| Compound | Symmetry | Case | Method | Remark | Result |
|---|---|---|---|---|---|
| beta-Ga2O3 | C2/m | As on O's site, threefold (two tetrahedral Ga neighbors) O site, charge +1, no free-carrier scattering, 1e20 defects/cm³ | HSE06 (partly with r²SCAN force constants) + T-matrix and Boltzmann transport | the same calculation in r2SCAN missed its lab check on dopants that give free carriers | mean phonon-defect scattering rate from the mass change alone (1.5 THz) 0.31 ns⁻¹; mean phonon-defect scattering rate from the mass change alone (2 THz) 1.4 ns⁻¹; mean phonon-defect scattering rate from the mass change alone (3 THz) 10 ns⁻¹; mean phonon-defect scattering rate from the mass change alone (4 THz) 21 ns⁻¹; mean phonon-defect scattering rate from the mass change alone (6 THz) 11 ns⁻¹ |
| 4H-silicon carbide | P63mc | Cu incorporated on the C sublattice (CuC), 4H, C(k) site, neutral charge state, 3 unpaired electrons, defect concentration 1×10²⁰ cm⁻³ | r²SCAN + T-matrix and Boltzmann transport | this method missed its lab check; leaves out scattering by the defect's spin or reorientation | mean phonon-defect scattering rate from the mass change alone (2 THz) 0.27 ns⁻¹; mean phonon-defect scattering rate from the mass change alone (3 THz) 1.7 ns⁻¹; mean phonon-defect scattering rate from the mass change alone (4 THz) 7.2 ns⁻¹; mean phonon-defect scattering rate from the mass change alone (6 THz) 110 ns⁻¹; mean phonon-defect scattering rate from the mass change alone (8 THz) 130 ns⁻¹; mean phonon-defect scattering rate from the mass change alone (12 THz) 57 ns⁻¹ |
| aluminum nitride | - | Fe incorporated on the Al sublattice (FeAl), charge q = 0, 2S = 5, n_def = 1×10²⁰ cm⁻³ | r²SCAN + T-matrix and Boltzmann transport | this method missed its lab check; leaves out scattering by the defect's spin or reorientation | mean phonon-defect scattering rate from the mass change alone (2 THz) 0.14 ns⁻¹; mean phonon-defect scattering rate from the mass change alone (3 THz) 0.87 ns⁻¹; mean phonon-defect scattering rate from the mass change alone (4 THz) 3.7 ns⁻¹; mean phonon-defect scattering rate from the mass change alone (6 THz) 53 ns⁻¹; mean phonon-defect scattering rate from the mass change alone (8 THz) 53 ns⁻¹; mean phonon-defect scattering rate from the mass change alone (12 THz) 41 ns⁻¹ |
| cubic indium oxide | - | C incorporated on the In sublattice (CIn), 1×10²⁰ cm⁻³ of C_In defects with charge +1, C2 host site, C relaxed into an interstitial-vacancy-like configuration, phonon scattering by free carriers ignored | r²SCAN + T-matrix and Boltzmann transport | this method missed its lab check on dopants that give free carriers; rough, as an atom is too loosely held to be harmonic | mean phonon-defect scattering rate from the mass change alone (0.5 THz) 0.012 ns⁻¹; mean phonon-defect scattering rate from the mass change alone (1 THz) 0.18 ns⁻¹; mean phonon-defect scattering rate from the mass change alone (1.5 THz) 0.83 ns⁻¹; mean phonon-defect scattering rate from the mass change alone (2 THz) 2.4 ns⁻¹; mean phonon-defect scattering rate from the mass change alone (3 THz) 11 ns⁻¹; mean phonon-defect scattering rate from the mass change alone (4 THz) 35 ns⁻¹ |
| β-silicon nitride | - | Ca incorporated on the Si sublattice (CaSi), 1×10²⁰ cm⁻³ of defects in the -2 charge state, neglecting phonon-carrier scattering | HSE06 (partly with r²SCAN force constants) + T-matrix and Boltzmann transport | the same calculation in r2SCAN missed its lab check on dopants that give free carriers; this method makes the pure crystal's conductivity far too high | mean phonon-defect scattering rate from the mass change alone (2 THz) 0.024 ns⁻¹; mean phonon-defect scattering rate from the mass change alone (3 THz) 0.17 ns⁻¹; mean phonon-defect scattering rate from the mass change alone (4 THz) 0.46 ns⁻¹; mean phonon-defect scattering rate from the mass change alone (6 THz) 3.8 ns⁻¹; mean phonon-defect scattering rate from the mass change alone (8 THz) 11 ns⁻¹; mean phonon-defect scattering rate from the mass change alone (12 THz) 11 ns⁻¹ |
| cubic BAs | F-43m | H on As's site, neutral, H relaxed off the site, 1e20 defects/cm³ | HSE06 (partly with r²SCAN force constants) + T-matrix and Boltzmann transport | the same calculation in r2SCAN missed its lab check; from a small supercell, whose images affect the defect strongly | mean phonon-defect scattering rate from the mass change alone (1.5 THz) 0.19 ns⁻¹; mean phonon-defect scattering rate from the mass change alone (2 THz) 0.57 ns⁻¹; mean phonon-defect scattering rate from the mass change alone (3 THz) 2.6 ns⁻¹; mean phonon-defect scattering rate from the mass change alone (4 THz) 7.9 ns⁻¹; mean phonon-defect scattering rate from the mass change alone (6 THz) 38 ns⁻¹; mean phonon-defect scattering rate from the mass change alone (8 THz) 69 ns⁻¹ |
| diamond (carbon) | - | substitutional F (FC), 1 × 10²⁰ cm⁻³ defects in the +2 charge state, 1 unpaired electron each, excluding scattering by free carriers | PBEsol (partly with r²SCAN force constants) + T-matrix and Boltzmann transport | the same calculation in r2SCAN missed its lab check on dopants that give free carriers; leaves out scattering by the defect's spin or reorientation; from a small supercell, whose images affect the defect strongly; rough, as a distortion around the defect is nearly unstable; rough, as it relaxed to another structure than r2SCAN's; that move may be an artifact of one k-point | mean phonon-defect scattering rate from the mass change alone (4 THz) 0.016 ns⁻¹; mean phonon-defect scattering rate from the mass change alone (6 THz) 0.088 ns⁻¹; mean phonon-defect scattering rate from the mass change alone (8 THz) 0.32 ns⁻¹; mean phonon-defect scattering rate from the mass change alone (12 THz) 2.6 ns⁻¹; mean phonon-defect scattering rate from the mass change alone (16 THz) 17 ns⁻¹; mean phonon-defect scattering rate from the mass change alone (24 THz) 24 ns⁻¹ |
| magnesium oxide | - | As incorporated on the O sublattice (AsO), defect conc. 1E20/cm3, q = +1, 2 unpaired e⁻, excl. free-carrier scattering | PBEsol (partly with r²SCAN force constants) + T-matrix and Boltzmann transport | the same calculation in r2SCAN missed its lab check on dopants that give free carriers; leaves out scattering by the defect's spin or reorientation | mean phonon-defect scattering rate from the mass change alone (2 THz) 0.70 ns⁻¹; mean phonon-defect scattering rate from the mass change alone (3 THz) 5.0 ns⁻¹; mean phonon-defect scattering rate from the mass change alone (4 THz) 30 ns⁻¹; mean phonon-defect scattering rate from the mass change alone (6 THz) 160 ns⁻¹; mean phonon-defect scattering rate from the mass change alone (8 THz) 27 ns⁻¹; mean phonon-defect scattering rate from the mass change alone (12 THz) 20 ns⁻¹ |
| zinc-blende GeSi | F-43m | Ni on Ge's site, ordered model, neutral, 1e20 defects/cm³ | PBEsol (partly with r²SCAN force constants) + T-matrix and Boltzmann transport | the same calculation in r2SCAN missed its lab check; rough, as its electronic state depends on the k-points; the real, disordered material conducts heat much less well; the force constants are rough | mean phonon-defect scattering rate from the mass change alone (0.5 THz) 0.00044 ns⁻¹; mean phonon-defect scattering rate from the mass change alone (1 THz) 0.0076 ns⁻¹; mean phonon-defect scattering rate from the mass change alone (1.5 THz) 0.046 ns⁻¹; mean phonon-defect scattering rate from the mass change alone (2 THz) 0.24 ns⁻¹; mean phonon-defect scattering rate from the mass change alone (3 THz) 3.6 ns⁻¹; mean phonon-defect scattering rate from the mass change alone (4 THz) 5.1 ns⁻¹ |
| zinc oxide | - | Ge incorporated on the Zn sublattice (GeZn), 1×10²⁰ cm⁻³ of defects in the +2 charge state, neglecting phonon-carrier scattering | PBEsol (partly with r²SCAN force constants) + T-matrix and Boltzmann transport | the same calculation in r2SCAN missed its lab check on dopants that give free carriers; the longest shear waves are probably too slow | mean phonon-defect scattering rate from the mass change alone (0.5 THz) 0.00016 ns⁻¹; mean phonon-defect scattering rate from the mass change alone (1 THz) 0.0025 ns⁻¹ |
| cubic aluminum phosphide | - | H incorporated on the P sublattice (HP), off-centre H configuration, q = +2, n_def = 1 × 10^20 cm^-3, phonon–electron scattering omitted | HSE06 (partly with r²SCAN force constants) + T-matrix and Boltzmann transport | the same calculation in r2SCAN missed its lab check on dopants that give free carriers | mean phonon-defect scattering rate from the mass change alone (1 THz) 0.039 ns⁻¹; mean phonon-defect scattering rate from the mass change alone (1.5 THz) 0.20 ns⁻¹; mean phonon-defect scattering rate from the mass change alone (2 THz) 0.65 ns⁻¹; mean phonon-defect scattering rate from the mass change alone (3 THz) 3.7 ns⁻¹; mean phonon-defect scattering rate from the mass change alone (4 THz) 15 ns⁻¹; mean phonon-defect scattering rate from the mass change alone (6 THz) 59 ns⁻¹ |
| α-beryllium oxide | - | P incorporated on the O sublattice (PO), 1×10²⁰ cm⁻³ of defects in the -1 charge state, neglecting phonon-carrier scattering | HSE06 (partly with r²SCAN force constants) + T-matrix and Boltzmann transport | the same calculation in r2SCAN missed its lab check on dopants that give free carriers; the change in the bonds probably reaches beyond the atoms calculated | mean phonon-defect scattering rate from the mass change alone (3 THz) 0.14 ns⁻¹; mean phonon-defect scattering rate from the mass change alone (4 THz) 0.50 ns⁻¹; mean phonon-defect scattering rate from the mass change alone (6 THz) 3.5 ns⁻¹; mean phonon-defect scattering rate from the mass change alone (8 THz) 20 ns⁻¹; mean phonon-defect scattering rate from the mass change alone (12 THz) 40 ns⁻¹; mean phonon-defect scattering rate from the mass change alone (16 THz) 41 ns⁻¹ |